{"compound": "Br6CsSbSr", "space_group": "No. 149", "system": "(11-20) face, t_film = 15.2 Å", "method": "GGA-PBEsol", "remark": "doubtful: the cells may differ in a second way, such as a distortion that only some of them made, so their differences needn't come from the stated change", "VBM depth below vacuum [eV]": 6.29}
{"compound": "Ba2GeNAs", "space_group": "P21/m", "system": "(010) surface, 6.3 Å film", "method": "DFT-LDA", "remark": "doubtful: it includes the strain energy of another functional's geometry", "specific surface energy [J m⁻²]": 0.66}